Calculated properties

RPBE predicts that Ge1 Pd1 Pt3 Si3 (Pm) (remark: doubtful: it includes the strain energy of another functional's geometry) has an energy of mixing from Pt4GeSi3 and Pd4GeSi3 in the Pm structure of -12.45 meV/atom.